Calculated properties

- Tl2SeCl4Br2 (I4/mmm, #139), +1.5% (001) biaxial strain: PET-OMat-S (machine-learned potential) strain energy 0.751 meV per atom, average in-plane stress (σxx + σyy)/2 (tensile > 0) 0.252 GPa
- LiSr2AuO4 (P4/mmm): WC computed direct band gap 1.391 eV
- Sn2Cd3STe4 (C2/m): GGA-PBEsol average volume per atom 27.1 Å³/atom
- MnNi6Mg intermetallic (P-6m2, #187): PBEsol+DMFT largest paramagnetic-state d-shell local moment at long times 3.442 μB, largest instantaneous d-shell magnetic moment 3.624 μB
- BaHfSb2O8 (C2/m, #12), -1.5% (001) biaxial strain: r²SCAN computed electronic band gap 3.14 eV
- LuNiGa5 (P4/mmm), +4.5% biaxial strain in the (001) plane, other dimensions held: r2SCAN+SOC density of states within about 0.2 eV of the Fermi energy 0.375 states/eV per atom, strain energy 39.70 meV per atom, average in-plane stress (σxx + σyy)/2 (tensile > 0) 7.693 GPa
- Ni5Si (nickel silicide) (Cmmm, #65): OFR2 (remark: doubtful: it includes the strain energy of another functional's geometry) formation energy -0.28 eV atom⁻¹
- K2Ti4O9 (C2/m), at 8 GPa: SevenNet-l3i5 (machine-learned potential) average volume per atom 12.5 Å³/atom